crystal; theory; remark; result
cubic NbRuSb (110) covered by β′-NbRu (101); r²SCAN+rVV10; -; "shortest interfacial contact distance 2.65 Å; interface dipole barrier 0.86 eV"
monoclinic CuAl (001) contact on rock-salt NiO (100); r²SCAN+rVV10 with HSE06 band edges; this method failed a lab check: a barrier's change between two metals on one substrate; "Schottky barrier height for electrons 1.81 eV; Schottky barrier height for holes 2.82 eV"
Al0.0625Ga0.9375As/AlAs0.375P0.625, strained to GaAs (001); HSE06+SOC; -; "barrier height for electrons going from Al0.0625Ga0.9375As to AlAs0.375P0.625 -0.223 eV; barrier height for holes going from Al0.0625Ga0.9375As to AlAs0.375P0.625 0.745 eV; calculated energy gap of Al0.0625Ga0.9375As 1.373 eV; calculated energy gap of AlAs0.375P0.625 1.895 eV"
tetragonal AgAlSe2 (110)/rhombohedral RbHoO2 (10-11) stack; r²SCAN+rVV10 with HSE06 band edges; 4f levels left out; "barrier height for holes going from AgAlSe2 to RbHoO2 0.95 eV; barrier height for electrons going from RbHoO2 to AgAlSe2 -1.81 eV"
interface between CuAu (101) and Al2O3 (100) (β-gallia type); r²SCAN+rVV10 with HSE06 band edges; -; Schottky barrier height for electrons 2.99 eV
R-3c LaAlO3(0001) on P63/mmc MoS2(0001); r²SCAN+rVV10 with HSE06 band edges; -; "barrier height for holes going from LaAlO3 to MoS2 -1.59 eV; barrier height for electrons going from MoS2 to LaAlO3 2.21 eV"
tetragonal MoO2 (100) covered by cubic HfO2 (110) (distorted by relaxation); r²SCAN+rVV10; "an idealized interface; this method failed its lab check"; "reciprocal of the frozen-ion interface capacitance per unit area 3.9 m²/F; ΔEOT (frozen ions) 1.4 Å"
ScPt/Ge (110) interface; r²SCAN; -; interface energy 0.41 J/m²